Calculated properties

1. Ta5N6 in P63/mcm, Cd migration by the interstitial mechanism: PBEsol on r2SCAN geometries (remark: not checked against measurements; may be a little too low, as the path may rely on the cell's periodic images) E_m in the (001) plane 4.57 eV, upper bound on the barrier to 3D long-range migration, E_m 8.75 eV, solution energy at the highest saddle point, relative to bulk Cd 8.91 eV
2. rutile titania, aluminum–hydrogen defect pair (Al_{Ti}–Hᵢ), charge -1, spin 1/2, about C1 symmetry, nucleus: Ti with 6 O at 1.97 to 2.04 Å, with the most spin: HSE06 atomic spin population (Voronoi partitioning) 0.723 electrons, s-orbital spin population in the atom's PAW sphere 0.007 electrons, p-projected spin magnetization within the atom's PAW sphere 0.006 electrons, atomic d spin population ρ_d (PAW sphere) 0.702 electrons
3. reaction NiCl* → Ni* + Cl* on Ni/Si-terminated NiSi(010) (axes b < a < c): harmonic transition-state theory on rev-vdW-DF2 (remark: this method missed its lab check on barriers; the saddle has no imaginary mode on a rigid slab; the saddle is mainly another motion than the bond's breaking) log10 of the forward rate constant in s⁻¹ at 200 °C 11.3, log10 of the forward rate constant in s⁻¹ at 300 °C 11.5, log10 of the forward rate constant in s⁻¹ at 400 °C 11.7, log₁₀(k_−1/s⁻¹), reverse step, per site with θ = 1 for each reacting adsorbate, T = 300 °C 10.0
4. amorphous oxide with a metal composition of In:Ga:Zn = 2:3:1, O atom (neighbours Ga at 1.85 Å (which has 4 O), Zn at 2.11 Å (5 O), In at 2.13 Å (6 O), In at 2.24 Å (6 O)), non-defective cell, melt-quench realization 3, spectrum broadened by 1 eV, photon energies calibrated using the experimental ZnO peak: r2SCAN with a full core hole (remark: such values missed their lab check; a learned potential made the glass) O K-edge onset energy (σ = 0.25 Mb) 532.48 eV, E_centroid (O K-edge XAS, 528–548 eV) 538.67 eV, X-ray absorption peak energy E_p (O K edge, 1st of 2 peaks) 534.8 eV, energy of the 2nd of 2 peaks in the O K-edge XANES 539.1 eV
5. wurtzite aluminium nitride, gallium–oxygen defect pair (GaAl–ON), charge 0, spin 1/2, about Cs symmetry, nucleus: Al with 4 N at 1.87 to 1.90 Å, 3.09 Å from the atom with the most spin, mean of 2 alike: r2SCAN on HSE06 geometries (remark: this charge is never the stable one) e²qQ/h of ²⁷Al 1.96 MHz, atomic spin population (Voronoi partitioning) 0.009 electrons
6. SiH₃SiH₂SiH₂ on Si-terminated NbSi₂(101̄2) with 6.5 Br atoms per nm² preadsorbed, surface cell area 1.53 nm²: RPBE//rev-vdW-DF2 (remark: the same calculation in rev-vdW-DF2 missed its lab check on clean surfaces; the surface itself rearranges; an adsorbed state may be short-lived) energy of formation from SiH₄(g) and H₂(g) 1.09 eV, change in E_ads with respect to the pristine surface (positive = less strongly bound) 1.52 eV
7. clean GaN(101̄0) surface, surface N atom (bonded to 3 Ga, and to Pt of the adsorbate; level with the adsorbate-free surface's top heavy atom) beside intact adsorbed Pt(MeCp)Me3, adsorbed at a surface density of 1.01 × 10¹⁴ per cm²: HSE06 ΔSCF on r2SCAN+rVV10 geometries (remark: its lab check passed, but had no case like this; partly dissociated, with a bond stretched by over 18%; at best metastable, as a reacted form is lower) E_B(N 1s) (adsorbate-free surface E_vac = 0, calibrated to one experimental line) 401.52 eV, N 1s chemical shift referenced to the substrate's own N 1s line -0.27 eV
8. diamond (carbon), nitrogen on a lattice site (NC), total magnetization (μB): 0 for q = +1, 1 for q = 0: HSE06 (remark: such values missed their lab check) free-to-bound emission linewidth at 0 K (hole capture in charge state 0) 0.56 eV
9. surplus Rh atom in BPSG with three B and two P atoms per 14 Si atoms, net charge 0, mean of per-cell minimum-energy sites: r2SCAN+rVV10 on r2SCAN geometries (remark: not checked against measurements; the glass is a bond-switching model) solution energy referenced to bulk Rh 3.32 eV, solution energy referenced to the isolated Rh atom -2.47 eV
10. gaseous SO2H2, name: dihydridodioxosulfur: G0W0@ωB97X-D3(BJ)//ωB97X-D3(BJ) E_B of occupied level 1 (numbered from the HOMO, degenerate levels grouped) 12.3 eV, E_B of occupied level 2 (numbered from the HOMO, degenerate levels grouped) 12.7 eV, E_B of occupied level 3 (numbered from the HOMO, degenerate levels grouped) 13.3 eV, E_B of occupied level 4 (numbered from the HOMO, degenerate levels grouped) 16.4 eV, E_B of occupied level 5 (numbered from the HOMO, degenerate levels grouped) 17.5 eV, E_B of occupied level 6 (numbered from the HOMO, degenerate levels grouped) 19.2 eV
11. β-trisilicon tetranitride, hafnium–oxygen defect pair (HfSi–ON), charge 0, spin 1/2, on the N site with 3 Si at a mean 1.73 Å, about Cs symmetry, nucleus: Si with 4 N at 1.68 to 1.76 Å, 2.95 Å from the atom with the most spin, mean of 2 alike: DD-PBE0 on HSE06 geometries (remark: this charge is never the stable one) atomic spin population (Voronoi partitioning) 0.072 electrons
12. indium(III) phosphide in F4̄3m, Ti on In's site at the P core of the 30° Shockley partial, Burgers vector 1/6⟨112⟩, line along ⟨110⟩, glide plane (111), core structure: glide set, with its core atoms paired along the line, one defect per 16.7 Å of line: r²SCAN (remark: this method missed its lab check in Si) defect–dislocation binding energy at E_F = E_V + 0.49 eV, positive for attraction 0.15 eV, defect–dislocation binding energy at E_F = E_V + 0.99 eV, positive for attraction 0.21 eV
13. 2-atom Au nanocluster on Mo(110) with O occupying threefold hollows in a (2×1) superstructure at 50% of a monolayer, most stable flat-lying geometry: r2SCAN+rVV10 shortest Au-Au distance in the cluster 2.82 Å, shortest distance to a surface Mo atom 2.73 Å, sum of the Bader charges of the cluster atoms -0.62 e, net Hirshfeld spin moment of the cluster 0.0 Bohr magnetons, adhesion energy relative to the free cluster frozen in its supported geometry (positive = bound) 4.86 eV
14. HfZrO4 in Pc, Sr on Hf's site next to interstitial H, polar orthorhombic phase, Hf and Zr in alternate (001) planes, charge 0, spin 1/2, about C1 symmetry, nucleus: Sr with 8 O at 2.30 to 3.03 Å and 1 H at 2.81 Å, part of the defect, 2.32 Å from the atom with the most spin: PBEsol on HSE06 geometries (remark: this charge is never the stable one) nuclear quadrupole coupling constant of ⁸⁷Sr -46.6 MHz, atomic spin population (Voronoi partitioning) 0.022 electrons
15. In-Zn-O in the amorphous phase (In:Zn at. ratio 1:5), H atom (neighbours Zn at 1.67 Å (which has 3 O), Zn at 1.69 Å (3 O); nearest O at 2.57 and 2.61 Å) at an O vacancy holding one H (charge +1; as H on metal; the missing O was bonded to 4 Zn; nearest metals Zn at 1.9 Å, Zn at 2.0 Å, Zn at 2.2 Å, Zn at 2.3 Å and Zn at 2.7 Å): LAK on r2SCAN geometries (remark: such values missed their lab check, which had only other elements; a learned potential made the glass) ²H C_Q 0.057 MHz, η (EFG) 0.57
16. Mg at the hcp Ru Σ7(0001) twist boundary, substitutional solute on the Ru site, 2.26 atoms nm⁻²: LAK + Landauer transport (remark: the same calculation in r2SCAN missed its lab check on pure metals' clean boundaries; may not be converged) segregation-induced change in GB specific resistance 0.207 fΩ m², area-specific resistance 0.840 fΩ m², average probability of electron reflection 58.7 %, Landauer conductance per unit cross-sectional area 0.6990 ×10¹⁵ S/m²
17. monoclinic HfO2 in P21/c, Ba on Hf's site next to Nb on Hf's site, charge 0, spin 1/2, about C1 symmetry, nucleus: Hf with 7 O at 1.97 to 2.46 Å, 2.26 Å from the atom with the most spin: PBEsol on HSE06 geometries (remark: this charge is never the stable one) atomic spin population (Voronoi partitioning) -0.009 electrons
18. α-cristobalite SiO₂(101) slab bearing 4.9 single silanols (≡Si-OH) per square nanometer of surface, band of the O-H stretch of hydrogen-bonded OH bonded to Si (one mode per cell) at the reacting site after the step O-H* + Ir(EtCp)(cod) → O-Ir(cod)* + EtCpH (cod = 1,5-cyclooctadiene), cell area 1.6 nm²: GGA-PBEsol (remark: another conformer than in r2SCAN+rVV10; the product may have lower forms) average bond length for the stretching mode 0.997 Å
19. HfSiO₄ in non-crystalline form, reaction Hf-O + H2S → Hf-SH + H-O of one molecule with one Hf-O bond, attack at the Hf of one HfO6 unit, on a typical 2.07 Å bond whose leaving O is linked to 1 Si and 2 Hf at 100° and 141° to it: PBE0-D3(BJ) on r2SCAN+rVV10 geometries (remark: not checked against measurements; a learned potential made the glass; the search is unsure in glasses with a metal) energy of the pre-reaction complex relative to the gas-phase molecule and the bare glass 1.09 eV
20. diamond cubic elemental silicon, bismuth–chlorine defect pair (Bi_{Si}–Clᵢ), total magnetization (μB): 0 for q = +2, 1 for q = +1: HSE06 (remark: one charge is never the lowest (negative U); the pair isn't bound at some charges) (2+/+) CTL above the VBM 0.69 eV, (2+/+) CTL below the CBM 0.45 eV
21. one oxygen atom introduced into the amorphous Ru₈₀P₂₀ structure, in one cell, at the highest saddle of the easiest endless path, with nearby atoms Ru 1.99, Ru 2.02, Ru 2.03, Ru 2.20, Ru 2.32 Å away: r²SCAN (remark: a learned potential made the glass) imaginary local-mode frequency of O with the host fixed, lowest of three 195 cm-1, frozen-host O vibrational frequency ν_2 (second of three in ascending order) 519 cm-1, highest of the three O vibrational frequencies with host atoms fixed 557 cm-1
22. decomposition of Si₃H₈* to SiH₃SiHSiH₃* + H* over silicon-terminated Mo₃Si(110) with preadsorbed iodine (5.9 atoms/nm²), surface cell area 1.35 nm²: rev-vdW-DF2 (remark: this method missed its lab check on clean surfaces' barriers; the layer rearranges into a higher form than its reference, and a lower one may exist) E_TS − E(gas-phase reactant) 0.67 eV
23. Ga-Zn-O in the amorphous phase (Ga:Zn at. ratio 1:5), O atom (bonded to 1 Ga and 2 Zn; 2.98 Å from the defect) (the higher in shift of 2 such) at interstitial H (charge -1; as H on metal; nearest metals Zn at 1.7 Å, Zn at 1.8 Å, Zn at 2.8 Å, Zn at 3.3 Å and Zn at 3.4 Å): r²SCAN (remark: not checked against measurements; a learned potential made the glass; usually not the lowest form at this charge; without the cell's charged background, about 0.2 eV higher per unit of positive charge; with the core hole its sign may differ) O 1s binding energy shift in the initial-state approximation, relative to the O mean in the pristine film -0.32 eV, change in the atom's initial-state O 1s binding energy on introducing the defect -0.08 eV
24. amorphous SiOCN network in which 11% of the atoms are hydrogen (simulation cell Si₄₀O₄₀N₁₈C₁₀H₁₄), reaction Si-N + HBr → Si-Br + H-N of one molecule with one Si-N bond, one typical site, d(Si–N) = 1.78 Å, ∠Si–N–Si = 109° and 126° to this bond, attacked Si coordination 1 O + 2 N + 1 C, leaving N coordination 3 Si: r2SCAN on r2SCAN+rVV10 geometries (remark: the same calculation in r2SCAN+rVV10 missed its lab check on reaction energies; the glass is a bond-switching model; the attacked bond doesn't fully break) reaction energy relative to the gas-phase molecule and the pristine glass (negative = exothermic) 1.04 eV